First-principles data

crystal	space group	system	method	remark	net magnetization [Bohr magnetons per atom]
CdSnCu2O4	Pmm2	-	HSE06	doubtful	0.00
FeMg6Ge2	P-62m	-	HSE06	doubtful: the run may have ended in a false, metastable or unconverged electronic or spin state	0.23
intermetallic NdPd2Sn2	I4/mmm	-	PBEsol+SOC	-	0.71
copper(II) molybdate (CuMoO4)	Cmcm	+0.8% uniaxial deformation along [100]	HLE16	-	0.17
intermetallic Mn2Ni2Au	P4/mbm	cell parameters taken from Ti2Ni2Au	OFR2	-	1.75
VGaF3	Pm-3m	+1% biaxial strain in the (001) plane	PBEsol	-	0.00
Au2CoGeS4	Pmn21	antiferromagnetic order between adjacent (001) planes	r2SCAN	-	0.00
V2Pt2S6TeSe	P1	spins ferromagnetic	r2SCAN	-	0.17